[HSE06 on r²SCAN geometries] a-InGaZnO (In:Ga:Zn = 10:1:1), O atom (bonded to 3 In; to 4 In without the defect; 2.26 Å from the defect) at an O vacancy (charge +2; the missing O was bonded to 4 In; nearest metals In at 2.2 Å, In at 2.5 Å, In at 2.6 Å, In at 2.6 Å and In at 3.7 Å) (remark: such values missed their lab check; a learned potential made the glass): oxygen-17 quadrupolar coupling C_Q = 5.85 MHz
[a collision-limit estimate on r²SCAN-D4//PBE0-D3(BJ)] gas-phase reaction Mn(nacnac)2 → Mn(nacnac) + nacnac, nacnac: N,N'-dimethyl-2,4-pentanediiminato (remark: not checked against measurements): upper limit of log10 k∞ (k∞ in s⁻¹) at 200 °C = -22.1, upper limit of log10 k∞ (k∞ in s⁻¹) at 300 °C = -14.6, upper limit of log10 k∞ (k∞ in s⁻¹) at 400 °C = -9.4
[optB88-vdW//rev-vdW-DF2] reaction Ni(acac)2* → Ni(CH3C(O)CC(CH3)O)(acac)* + H* on Al/Ni-terminated NiAl(110) precovered with 7.3 CH3 per nm², 1.64 nm² cell, acac: acetylacetonate (remark: the same calculation in rev-vdW-DF2 missed its lab check on clean surfaces' barriers): activation energy from the adsorbed reactant = 2.29 eV, energy of the activated complex relative to the reactant in the gas phase = 1.16 eV
[ωB97X-D3(BJ)] gaseous CoMe, name: methylcobalt: Co–C distance = 1.932 Å
[B2GP-PLYP-D3(BJ)//ωB97X-D3(BJ)] gas-phase dissociative ionization e⁻ + SiCl2(py) → SiCl2 + pyridine⁺ + 2 e⁻, py: pyridine (remark: not checked against measurements): thermochemical threshold E_th(0 K) = 10.21 eV
[B3LYP-D4/C-PCM] third intermediate in the aqueous cleavage of the Si-N bond of SiF3-NHSiH3 (a cluster model of silicon nitride) by water (helped by NH4⁺), 3 further explicit waters, etchant at 1 mol/L, associative path; at this point: adduct: Si(central)–N(leaving) bond length = 1.962 Å, internuclear separation R(Si–O) of the new bond = 1.638 Å, angle of the new bond relative to the bond to the leaving group = 88 degrees
[r²SCAN+rVV10] CH4 on freestanding 1L-WS2, molecular adsorbate, areal density 0.72 nm⁻²: surface preparation energy (distortion to the adsorption geometry) = 0.00 eV, E(adsorbate in adsorbed geometry) − E(relaxed free adsorbate) = 0.00 eV, interaction energy of adsorbate and substrate frozen in their adsorbed geometries = -0.12 eV, ΔE_c,nl on adsorption (nonlocal dispersion term) = -0.09 eV, change in zero-point energy upon adsorption = 0.02 eV, highest adsorbate harmonic frequency = 3145 cm-1
[r2SCAN meta-GGA] Sr and Ti co-doped wurtzite GaN (4.17% and 4.17% of cation sites, respectively), zero external stress, random alloy modelled by one Ga44Sr2Ti2N48 SQS (remark: not checked against measurements): open-circuit longitudinal sound velocity along the c axis = 7.72 km/s
[r²SCAN-D4//PBE0-D3(BJ)] gas-phase reaction SiH2Cl2 + HF → SiH2FCl + HCl: 298 K reaction enthalpy = -45.2 kJ/mol
[ωB97M-V/C-PCM//B3LYP-D4] Ge–F bond rupture in [GeF4-F]⁻ on reaction with OH⁻ under aqueous conditions, 3 added explicit waters, c(etchant) = 1 mol/L, along the associative path (remark: this method missed its lab check; the change with temperature is unreliable; continuum solvation is poor at so high a charge): base-10 logarithm of the per-bond Eyring rate in s⁻¹ at 80 °C and an etchant concentration of 1 mol L⁻¹ = 3.2
[PBE0-D3(BJ)//ωB97X-D3(BJ)] gaseous SOCl, name: chlorooxosulfur (remark: not checked against measurements): IE_v = 9.86 eV, adiabatic IE = 9.65 eV, vertical electron affinity = 1.38 eV
[r2SCAN meta-GGA] low-density a-InGaZnO4 (ρ = 5.53 g/cm³), Zn atom (bonded to 5 O; 3.77 Å from the defect) at an O vacancy (charge 0; the missing O was bonded to 1 Ga and 3 Zn; nearest metals Zn at 1.7 Å, Ga at 1.8 Å, Zn at 2.2 Å, Zn at 3.3 Å and Zn at 3.5 Å) (remark: not checked against measurements; a learned potential made the glass; with the core hole its sign may differ): initial-state Zn 1s core-level binding energy shift relative to the Zn average in the defect-free film = -0.25 eV, initial-state contribution to the Zn 1s binding energy shift, referenced to the same atom with no defect present = 0.04 eV
[DFT (PBEsol)] GaN, Ti at the Ga position, net charge +1 e (remark: from a small supercell, whose images affect the defect strongly): smallest eigenvalue of the on-site force-constant matrix of Ti = 24.3 eV/Å², on-site force constant of Ti along the intermediate principal axis = 27.1 eV/Å², on-site IFC of Ti (stiffest axis) = 27.1 eV/Å²
[rev-vdW-DF2] W_2 cluster on α-cristobalite SiO2(101) with 4.9 single silanols per nm², lowest-energy structure found, unreacted with the surface (remark: the same calculation in r2SCAN+rVV10 missed its lab check; rests on an intact structure that is metastable against reacting with the surface): energy gain per atom on clustering of isolated adatoms (positive if clustering is favourable) = 2.60 eV, detachment energy of one atom to an isolated adatom = 5.21 eV, formation energy per metal atom (reference: bulk metal) = 5.53 eV, per-atom atomisation energy of the adsorbed cluster into gas-phase atoms, leaving the clean slab = 3.20 eV
[LC-ωPBE-D3(BJ)/SMD//B3LYP-D4] aqueous cleavage of the Si-H bond of Si-H on the dimer of a nine-atom cage cut from Si(100) and capped with H (a cluster model of silicon) by water, microsolvated by 3 additional waters, in pure water, associative channel (remark: this method missed its lab check): G(reactant complex) − G(separated reactants) at 25 °C = 19.8 kJ/mol, ΔG of the adduct intermediate with respect to the separate reactants at 25 °C = 123.1 kJ/mol, relative Gibbs free energy of transition state 2 at 25 °C (Si–H bond cleavage plus 2 H transfers, separated reactants = 0) = 140.4 kJ/mol, free energy of the product complex with respect to the isolated reactants at 25 °C = -18.3 kJ/mol
[DFT-LDA] rutile TiO2 with 3 Ge for Ti in 8 formula units, one quasi-random cell, stress-free, space group C2/m, the ideal rutile cell's axes a ≤ b (remark: the same calculation in r2SCAN+rVV10 missed its lab check; undoped rutile TiO2 comes out much too soft): wavenumber of the soft transverse optical phonon polarised along a = 129 cm-1, frequency of the soft mode polarized along b = 129 cm-1, c-axis soft-mode frequency = 220 cm-1, soft-mode fraction of the ionic dielectric constant along a = 0.22, b-axis soft-mode contribution normalized to the b-axis ionic dielectric constant = 0.22, Δε_soft/ε_ion along c = 0.15
[r²SCAN-D4/SMD//B3LYP-D4] splitting of the germanium–hydrogen bond of GeH2(SiH3)–H (a cluster mimicking SiGe) by HF dissolved in water, direct reaction in 1 M etchant without forming an adduct, 3 extra explicit solvent waters (remark: this method missed its lab check; ωB97M-V's barriers for Ge and SiGe are far above those from measured etch rates): Gibbs energy of activation at 25 °C taken as the largest increase from the reactants or any preceding minimum = 130.1 kJ/mol, base-10 logarithm of the per-bond Eyring rate in s⁻¹ at 25 °C and an etchant concentration of 1 mol L⁻¹ = -10.0
[ωB97X-D3(BJ)] transition state of the gas-phase reaction HCl + Si(NH2)3 → H + SiCl(NH2)3, doublet path; second reactant: a molecular model of a K centre, which is a threefold Si with an unpaired electron; surface modeled: silicon nitride: magnitude of the imaginary vibrational frequency = 365 cm-1, H–Si distance for the extra bond between the two reactants = 3.92 Å, Mayer bond order of the additional H–Si bond between the two reactants = 0.15, Hirshfeld partial charge summed over the first reactant's atoms = -0.12 e, sum of atomic spin populations over the first reactant = 0.48
[DD-PBE0 + transition-state theory with r²SCAN prefactors] interstitial H in amorphous In-Ga-Zn oxide (In:Ga:Zn = 4:2:3), mean over samples (remark: a learned potential made the glass; the activation energy is too high, to judge by measurements): E_a of defect diffusion in charge state +1, 100–400 °C = 1.46 eV
[RPBE//rev-vdW-DF2] the reaction MoO2I2* + H* → MoO2I* + HI* on Mo(110) (remark: no saddle, and the path may rise further): maximum energy along the proposed reaction path, relative to the separately adsorbed reactants = 2.20 eV
[optB86b-vdW on r²SCAN geometries] AlRu (Pm-3m, cubic), vacancy-mediated Sn diffusion, replacing ruthenium, with a ruthenium-site vacancy as its partner (remark: not checked against measurements; an upper bound; activation energies built on it missed their lab check): activation energy for migration in three dimensions = 2.36 eV, peak energy of the highest impurity–vacancy exchange step, measured from the most strongly bound impurity–vacancy pair = 2.15 eV
[HSE06 on r²SCAN geometries] a-InGaZnO (In:Ga:Zn = 1:3:2), H atom (neighbours Zn at 1.80 Å (which has 3 O); nearest O at 2.08 and 2.75 Å) with the most spin in its sphere at an O vacancy holding two H (charge +1; as two H on metals; the missing O was bonded to 1 In, 1 Ga and 2 Zn; nearest metals Ga at 1.7 Å, Zn at 1.9 Å, Zn at 2.3 Å, In at 2.8 Å and Zn at 3.5 Å) (remark: a learned potential made the glass; this form is never the stable one in HSE06): integrated s spin density within the atom's PAW sphere = 0.294 electrons
[r2SCAN meta-GGA] Cl on O's site in amorphous In-Ga-Zn oxide (In:Ga:Zn = 3:2:1), at an O site originally bonded to Ga at 1.86 Å, Ga at 1.95 Å, In at 2.15 Å, Fermi level at the conduction band minimum, against ½Cl2 and ½O2 (remark: a learned potential made the glass; not checked against measurements; one site in one model; in a larger cell the conduction band may take its electrons; includes a lasting rearrangement of the glass): energy of formation for charge state -1 = 3.61 eV
[DD-r²SCAN] rutile GeO2, O vacancy defect next to N at the O position, energetically preferred configuration in each charge state (remark: its two charges lie on unlike sites or axes; not checked against measurements): (+/-) defect level above the top of the valence band = 3.84 eV, pressure derivative of the (+1/-1) level position above the valence-band maximum = 1 meV/GPa, d[E_C − ε(+1/-1)]/dP = 51 meV/GPa